Calculated properties

[MEAM (force field)] Fe3Co in #65, +3% [010] uniaxial strain: strain energy Es = 6.884 meV atom⁻¹, uniaxial stress (tension positive) = 6.374 GPa
[SevenNet-l3i5 (machine-learned potential)] GeSi5C6 in #156, -4.5% biaxial strain parallel to (0001): strain energy Es = 73.86 meV atom⁻¹, average of the two in-plane principal stresses (tension taken as positive) = -25.86 GPa
[DFT-LDA] ordered TiS0.5Se1.5, freestanding sheet, +1.5% in-plane uniaxial strain perpendicular to the shortest lattice vector, other dimensions fixed: strain energy Es = 1.132 meV atom⁻¹, uniaxial stress as force per unit width (positive for tension) = 1.053 N/m
[Stillinger-Weber (force field)] 15R-ZnS in R3m, -2.4% uniaxial strain along [11-20]: strain energy Es = 2.892 meV atom⁻¹, uniaxial stress (tension positive) = -2.230 GPa